{"compound": "Cs4Hg3ZnIn2Al2Te12", "space_group": "C2/c", "system": "(110) surface", "method": "r2SCAN", "surface energy σ [J m⁻²]": 0.2}
{"compound": "BeF4Li2", "space_group": "Cmcm, no. 63", "system": "(100) face", "method": "r2SCAN", "surface energy σ [J m⁻²]": 0.4}
{"compound": "Mg5O8Sc2", "space_group": "I4/mmm, no. 139", "system": "(001) face", "method": "r2SCAN", "surface energy σ [J m⁻²]": 0.9}
{"compound": "BaIn2Se4", "space_group": "Fddd", "system": "(113) surface", "method": "r2SCAN", "surface energy σ [J m⁻²]": 0.4}
{"compound": "PbSn2Po3", "space_group": "I4/mmm", "system": "(101) surface", "method": "r²SCAN+rVV10", "surface energy σ [J m⁻²]": 0.4}
{"compound": "Se3Te3", "space_group": "Cm, no. 8", "system": "(20-1) face", "method": "r²SCAN+rVV10", "surface energy σ [J m⁻²]": 0.1}
{"compound": "GaTe2Tl", "space_group": "I4/mcm, no. 140", "system": "(110) face", "method": "r2SCAN", "remark": "may be polar", "surface energy σ [J m⁻²]": 0.5}
{"compound": "Ag2Mg5Sb4", "space_group": "P-42m, no. 111", "system": "(101) face", "method": "r2SCAN", "surface energy σ [J m⁻²]": 0.5}
{"compound": "BaKO6WY", "space_group": "F-43m, no. 216", "system": "(311) face", "method": "r2SCAN", "remark": "may be polar", "surface energy σ [J m⁻²]": 1.4}
{"compound": "Sr2LaTa3O11", "space_group": "Pn-3", "system": "(110) surface", "method": "r2SCAN", "surface energy σ [J m⁻²]": 0.9}
{"compound": "O5V2", "space_group": "I4/mmm, no. 139", "system": "(110) face", "method": "r²SCAN+rVV10", "surface energy σ [J m⁻²]": 0.5}
{"compound": "Hg2Sn17", "space_group": "Fd-3m", "system": "(311) surface", "method": "r²SCAN+rVV10", "remark": "may be polar", "surface energy σ [J m⁻²]": 0.7}